DFT results

Ba₂HfO₆Ru in Fm-3m, uniaxial strain ∥ [001]: +0.75% | PBEsol | electronic DOS in a window of about ±0.2 eV centered on the Fermi energy 0.277 states/eV per atom | degree of spin polarisation around EF -92.66 % | largest local magnetic moment (spin contribution) 1.360 μ_B | E(ε) − E(0) 0.668 meV per atom | uniaxial normal stress (compression negative) 2.332 GPa
TiWRu2 in P4/mmm, -4.5% biaxial strain in the (001) plane, other dimensions held | r²SCAN | electronic DOS in a window of about ±0.2 eV centered on the Fermi energy 0.600 states/eV per atom | mean Fermi velocity ⟨vF⟩ 5.563 10⁵ m/s | E(ε) − E(0) 131.5 meV per atom | mean in-plane stress (negative in compression) -34.77 GPa
BC8 elemental tin | LDA (VWN) | electronic DOS in a window of about ±0.2 eV centered on the Fermi energy 0.310 states/eV per atom
CuLi₂N in P3m1, uniaxial strain ∥ [11-20]: +4.5% | r²SCAN | electronic DOS in a window of about ±0.2 eV centered on the Fermi energy 0.077 states/eV per atom
β-nickel monoaluminide, biaxially strained by -1% in the (110) plane | MS2 | electronic DOS in a window of about ±0.2 eV centered on the Fermi energy 0.404 states/eV per atom | mean Fermi velocity ⟨vF⟩ 7.119 10⁵ m/s | E(ε) − E(0) 2.404 meV per atom | mean in-plane stress (negative in compression) -3.687 GPa
AuCu3-type In₃Sc | PBE | electronic DOS in a window of about ±0.2 eV centered on the Fermi energy 0.492 states/eV per atom | mean Fermi velocity ⟨vF⟩ 6.468 10⁵ m/s | Voigt–Reuss–Hill shear modulus 21.48 GPa | Hill-averaged Young's modulus 57.18 GPa | c11 86.70 GPa | c12 41.38 GPa
F₅In₄Li in R-3m, in the unit cell of Na₄LiF₅ | WC | electronic DOS in a window of about ±0.2 eV centered on the Fermi energy 0.080 states/eV per atom
YNb in Pm-3m | PBEsol | electronic DOS in a window of about ±0.2 eV centered on the Fermi energy 1.813 states/eV per atom | mean Fermi velocity ⟨vF⟩ 3.850 10⁵ m/s | ΔE relative to Cm 281.5 meV per atom
1T-PtSe2 in P-3m1, +2% biaxial strain in the (0001) plane | LDA | electronic DOS in a window of about ±0.2 eV centered on the Fermi energy 0.248 states/eV per atom | E(ε) − E(0) 9.965 meV per atom | mean in-plane stress (negative in compression) 4.110 GPa
NiPd in P-6m2 | PBEsol | electronic DOS in a window of about ±0.2 eV centered on the Fermi energy 1.950 states/eV per atom | mean Fermi velocity ⟨vF⟩ 2.187 10⁵ m/s | degree of spin polarisation around EF -80.91 % | largest local magnetic moment (spin contribution) 0.794 μ_B
Se₅Ta₂ in Cmmm | PBE (remark: doubtful: the average over energy may be far from the value at the Fermi level itself, and can even change the other way) | electronic DOS in a window of about ±0.2 eV centered on the Fermi energy 0.604 states/eV per atom
L12 Au₃Pt in Pm-3m, uniaxial strain ∥ [111]: +0.5% | r²SCAN (remark: doubtful: the k-mesh, or the interpolation on it, may be too coarse) | electronic DOS in a window of about ±0.2 eV centered on the Fermi energy 0.439 states/eV per atom | mean Fermi velocity ⟨vF⟩ 7.199 10⁵ m/s
Mn2P in P-62m, no spin | RPBE | electronic DOS in a window of about ±0.2 eV centered on the Fermi energy 1.166 states/eV per atom | E − EFM (FM-initialized reference) 211.6 meV per Mn atom
HfTiGe2 in Pmma, +1% biaxial strain in the (001) plane | PBEsol | electronic DOS in a window of about ±0.2 eV centered on the Fermi energy 0.503 states/eV per atom | E(ε) − E(0) 2.138 meV per atom | mean in-plane stress (negative in compression) 2.123 GPa
CsCl-type LaAg in Pm-3m | revPBE | electronic DOS in a window of about ±0.2 eV centered on the Fermi energy 1.072 states/eV per atom | mean Fermi velocity ⟨vF⟩ 4.479 10⁵ m/s
delta-tungsten mononitride in P-6m2 | LDA | electronic DOS in a window of about ±0.2 eV centered on the Fermi energy 0.520 states/eV per atom | mean Fermi velocity ⟨vF⟩ 6.966 10⁵ m/s